Compound & Symmetry & lab value & Method & Remark & Result \\
\hline
Hf$_5$N$_4$ & R-3m & - & derived from Eliashberg theory (on r2SCAN's linear response, with PBEsol's spin-orbit correction) & - & clean-limit depairing current density 71 MA/cm² \\
YFe$_5$B$_2$ (011) & Immm & - & r2SCAN meta-GGA & - & E$_{vac}$ − E$_F$ 2.75 eV \\
Y$_2$O$_2$(CN$_2$) (yttrium oxide carbodiimide) & P-3m1 & - & r2SCAN meta-GGA & - & phonon frequency with the largest IR intensity 2135 cm^-1; IR intensity of the strongest mode 3475 km/mol per formula unit; volume-normalised total infrared band strength 78.35 km/mol per Å³; strongest IR peak intensity normalized to the sum of all IR intensities 46 %; ω$_{max}$(Γ) without LO-TO splitting 2135 cm^-1 \\
ZrGeTe & P4/nmm & - & r2SCAN+D4 & - & shear modulus 40 GPa; Young's modulus of elasticity 93 GPa \\
Mn$_3$Fe & P4/mmm & - & r2SCAN, with independent particles & - & imaginary refractive index k of the film at 365 nm 3.31; film RI at 365 nm 2.47 \\
Cu2ZnSnTe3Se & P1 & - & HSE06 hybrid DFT & - & V/N 27.6 A^3/atom \\
thortveitite-type copper diarsenate & - & - & r2SCAN+U & - & shear modulus 37 GPa; Young's modulus of elasticity 99 GPa \\
PdMoO$_4$ & P-1 & - & r2SCAN+U & - & r2SCAN+U BTE 4ph share of heat-carrying phonon scattering at T = 300 K 4.7 % \\
VBO$_4$ & I-4 & - & r2SCAN meta-GGA & - & net spin moment 0.00 μB/atom \\
Mg$_3$CrN$_4$ & Pmn2$_1$ & - & Boltzmann equation in r2SCAN & - & off-diagonal share of the lattice thermal conductivity at 300 K from r2SCAN Boltzmann transport 1.31 %; highest-to-lowest directional ratio of lattice thermal conductivity κ$_l$ at 300 K obtained by solving the BTE with r2SCAN force constants 1.27; lowest directional κ$_L$ at 300 K (r2SCAN, phonon BTE) 23.26 W/m·K; r2SCAN BTE mode-averaged phonon linewidth normalized by frequency at 300 K 0.80 %; average lattice thermal conductivity at 300 K (r2SCAN) 27.3 W/m·K \\
Gd$_2$In$_5$ & Cmmm & - & r2SCAN meta-GGA & - & largest atomic magnetic moment 7.26 Bohr magnetons; μ$_{0M}$ 0.00 T; absolute value of the spin polarization at E$_F$ 0.00 %; ferromagnetic stabilization energy relative to the lowest competing magnetic order -23 meV per magnetic atom \\
LaTa$_2$O$_6$ & C2/m & - & r2SCAN, from the Fermi surface & - & average plasma frequency ω$_p$ 2.38 eV \\
Bi$_3$FeMo$_2$O$_{12}$ (bismuth iron molybdate) & C2/c & - & r2SCAN meta-GGA & - & V/N 13.8 A^3/atom \\
Aurivillius-phase Bi$_2$W$_2$O$_9$ & Pbcn & Bi2W2O9 (aurivillius-like): band gap = 3.0 eV & G0W0 with the Bethe-Salpeter equation (from r2SCAN) & estimated for the indirect exciton, with the direct one at 3.63 eV & computed G0W0+BSE optical gap 3.55 eV \\
Heusler Co$_2$MnSb & Fm-3m & - & r2SCAN+DMFT at 600 K with no U on the anions and a fixed double counting & - & DMFT-calculated visible light transmission (VLT) through a 10 nm metal layer 28 %; energy gap of the paramagnetic phase in the DMFT optical-response calculation 0.0 eV; conductivity spectral weight from 0 to 0.5 eV in DMFT, normalised to its band-theory value 47 %; DMFT-calculated linear absorption coefficient for 5000 nm light 23.0 per μm; reflectance at a wavelength of 5000 nm from dynamical mean-field theory 81 %; solar absorptance α$_s$ of a planar surface (DMFT) 43.4 % \\
Bi$_3$MgO$_6$ (11-20) & R-3 & - & r2SCAN meta-GGA & - & surface formation energy 0.19 J/m2 \\
La$_2$CdO & Cmcm & - & r2SCAN meta-GGA & - & V/N 23.8 A^3/atom \\
BaRuO$_4$ & P2$_1$/c & - & r2SCAN meta-GGA & - & volumetric mass density 4.85 g cm⁻³; energy above the convex hull of competing phases 2 meV per atom; energy of cohesion 5.09 eV per atom \\
VNi$_2$P$_3$ & Pnma & - & r2SCAN, from the optical spectrum & - & ω$_p$,intra 1.80 eV \\
Rh4Ge3As & Pm & - & r2SCAN meta-GGA & - & shear modulus 80 GPa; Young's modulus of elasticity 209 GPa \\
BiSb3S6 & P21/m & - & the study of doping limits (r2SCAN+rVV10, against HSE06's band edges) & - & p-type doping limit relative to the valence band maximum 0.37 eV; n-type dopability limit below the conduction-band minimum (CBM) 0.43 eV \\
wurtz-stannite copper cadmium tin sulphide & - & - & r2SCAN+rVV10 & - & lattice thermal conductivity along the most conductive direction at 300 K (BTE, r2SCAN) 6.19 W/m·K \\
Y$_2$Sc$_2$O & P4/mmm & - & r2SCAN meta-GGA & - & V/N 21.9 A^3/atom \\
AgIn$_3$Sb$_2$Te$_2$ & P-4m2 & - & HSE06+D3 & - & V/N 32.9 A^3/atom \\